Simulation summary

HSE06+D3 run on H₄NI (space group P4/nmm) finished: cell parameter a = 6.124 angstrom, lattice constant c = 4.415 angstrom, mass density = 2.907 g/cm3, average nearest-neighbour interatomic distance = 1.293 angstrom, mean spacing of neighbouring layers = 4.415 angstrom [measured: a = 4.315 Å (tetragonal CsCl type, below -42 C); H4NI (Fm-3m): density = 2.51 g/cm³ (298 K)]